DFT results

Ga_In in bixbyite In2O3 (space group #206) (indium site of S6 point symmetry, defect with charge +2 e) was studied in r²SCAN (remark: rough, as an atom is too loosely held to be harmonic), where its stretching force constant between gallium and each of its 2 nearest oxygen atoms equals 9.9 eV/Å², its Ga–O bond-stretching force constant k (3rd closest O atom) equals 11.0 eV/Å², its Ga–O stretching force constant for the 4th nearest O atom equals 0.6 eV/Å², its Ga–O stretching force constant for the 5th nearest O atom equals 0.4 eV/Å² and its Ga–O stretching force constant for the 6th nearest O atom equals 0.6 eV/Å².